Crystal; Symmetry; Method; Compression modulus [GPa]
ordered AgAlS0.5Te1.5; C2; HSE; 48
Rb2AsSnH; P2_1/m; PET-OMat-S (machine-learned potential); 16
Zr3SiO; Cmcm; SevenNet-0 (machine-learned potential); 179
ZnSnSbBi; R3m; GGA-PBEsol; 42